Simulation summary

[r2SCAN] InAl₂GaN₃As (space group Pm): V/N = 14 Å³ per atom
[r2SCAN+D3(BJ)] PF₃ (space group P6₃), at 3 GPa: V/N = 13 Å³ per atom